transition-state theory on RPBE with r²SCAN+rVV10's prefactor predicts that a single Ru adatom at a close-packed step on the Ag(100) surface (remark: the same calculation in r2SCAN+rVV10 missed its lab check on barriers; the adatom is metastable, as it's lower once it enters or rearranges the surface; the prefactor is assumed, and may be tenfold off) has a rate per path of descending the step by exchange (25 °C) of 1.2e+09 s⁻¹, a rate per path of descending the step by exchange (100 °C) of 6e+09 s⁻¹, a rate per path of descending the step by exchange (250 °C) of 3.8e+10 s⁻¹ and a rate per path of descending the step by exchange (400 °C) of 1.1e+11 s⁻¹.
r²SCAN+rVV10 gives a surface Cu atom (bonded to 8 Cu, and to Cl of the adsorbate; 0.1 Å above the adsorbate-free surface's top heavy atom; one of 6 alike) beside reacted Si2Cl6 (split into Cl5Si2 (on Cu) and Cl (on Cu)) on Cu(100) (clean surface) (0.99 nm⁻² coverage) (remark: other products may be lower) a shortest bond length Cu-Cu of 2.52 Å, a longest bond length Cu-Cu of 2.57 Å and a bond length Cu-Cl (to the adsorbate) of 2.55 Å.
r2SCAN gives Sᵢ migration in Ta [P4₂/mnm] (highest-energy transition state of 3D migration, S neighboring 7 Ta, host Ta off-site) a Bader charge of S of -1.56 e and a Bader volume of S of 16.0 Å³.
HSE06 gives a Ge atom (bonded to 3 Si at 2.40 to 2.67 Å and 1 Ge at 2.52 Å; 2.1 Å from the defect's centre; 6.0 Å into the Si0.5Ge0.5 from the interface) at a Ge vacancy (charge -2; 4.9 Å into the Si0.5Ge0.5 from the interface) in a stack of pseudomorphic Si0.5Ge0.5 on Si(001) (remark: one small model of the interface) an intrinsic-atomic-orbital (IAO) charge of Ge (ground state) of -0.16 e.
HSE06 predicts that an H-decorated regular Ge-Ge bond near the Ge(001)/nitrided GeO₂ interface (Ge side of interface 2, d = 1.1 Å) (remark: one site in one model; the passivant doesn't stay bonded at the defect; the defect moves or rebonds away from this site; its depth differs with its charge) has a net spin moment (charge state -1) of 0.00 μB, a length of the H atom's shortest bond, to O (charge state -1) of 0.965 Å and an intrinsic atomic orbital (IAO) charge of the H atom (charge state -1) of 0.39 e.
HSE06 on r²SCAN geometries predicts that an O atom (bonded to 1 Ga and 3 Zn; 3.27 Å from the defect) at an O vacancy (charge 0; the missing O was bonded to 1 Ga and 3 Zn; nearest metals Zn at 1.4 Å, Zn at 1.8 Å, Zn at 1.9 Å, Ga at 3.0 Å and Zn at 3.4 Å) in amorphous oxide of Ga and Zn in the atomic ratio 1:5 (remark: such values missed their lab check; a learned potential made the glass; includes a lasting rearrangement of the glass) has a quadrupole coupling C_Q of ¹⁷O of -1.21 MHz.
DD-r²SCAN predicts that a vacancy on the Si sublattice next to S incorporated on the C sublattice in 4H-SiC (hexagonal C site plus cubic (k) Si site, M(q = -1) = 1 μ_B, M(q = -2) = 0 μ_B) (remark: such barriers missed their lab check, and real ones can be far lower) has a classical capture barrier from the configuration-coordinate curves (electron capture at charge -1) of 0.24 eV, a Marcus capture barrier (electron capture at charge -1) of 0.26 eV and a Marcus capture barrier (hole capture at charge -2) of 2.41 eV.
HSE06 ΔSCF gives a Si atom (bonded to 2 O at 1.64 to 1.66 Å, 1 C at 1.97 Å and 1 Si at 2.52 Å; 1.3 Å from the defect's centre; 0.8 Å into the amorphous SiO2 from the interface) at an O vacancy with added H (charge -1; 0.8 Å into the amorphous SiO2 from the interface) in a stack of SiO₂-covered 4H-SiC(112̄0) (remark: atoms' shifts narrowly missed their lab check; one small model of the interface; its carriers may lie in a trap of the stack's own; the passivant doesn't stay bonded at the defect; the frozen core made Si's shifts 12% too large in test molecules; includes this model's interface dipole) a core-level Si 2p binding-energy shift (relative to the mean line inside the 4H-SiC without the defect) of 0.24 eV.
PBEsol ΔSCF on r²SCAN+rVV10 geometries predicts that a Si atom (in C6H18ClSb2Si2; bonded to 3 C and Sb; one of 2 alike) of the adsorbed product of the step O-SbCl2* + Sb(SiMe3)3 → O-SbCl(Sb(SiMe3)2)* + SiMe3Cl (earlier: SbCl3 binds at O-H and loses Cl as HCl) on low-cristobalite SiO₂ (101) facet terminated by single silanols at 4.9/nm² (0.61 nm⁻² coverage) (remark: its lab check passed, but had no case like this; the product may have lower forms; less sure, as electrons probably drifted into a level that the hole pulls down) has a core-level Si 2p3/2 binding energy (from the vacuum level of the adsorbate-free surface, calibrated to one measured line) of 105.51 eV and a core-level Si 2p3/2 binding-energy shift (relative to the substrate's own line) of -2.89 eV.
r²SCAN-D4//ωB97X-D3(BJ) gives the gas-phase dissociative electron attachment e⁻ + Sc(NHMe)3 → Sc(NHMe)2⁻ + NHMe (remark: not checked against measurements) a thermochemical threshold energy at 0 K of 3.30 eV.
r²SCAN+rVV10 gives wurtzite Al0.75Sc0.25N with Mg on 8.33% of the cation sites and Si on 8.33% of the cation sites (stress-free, one quasi-random Al28Sc12Si4Mg4N48 cell, lowest unconstrained path found for polarization reversal in 48 formula units) (remark: not checked against measurements) a switching barrier of 68.2 meV per formula unit.
ωB97X-D3(BJ) gives the gas-phase ligand exchange Si(OCH3)4 + AlCl3 → SiCl(OCH3)3 + Al(CH3O)Cl2 a Si-Cl distance (new bond in the first product) of 2.06 Å, a Si-Cl Mayer bond order (new bond in the first product) of 1.11, a Hirshfeld charge on the Si in the first product of 0.51 e, a Al-O distance (new bond in the second product) of 1.67 Å, a Al-O Mayer bond order (new bond in the second product) of 1.25 and a Hirshfeld charge on the Al in the second product of 0.60 e.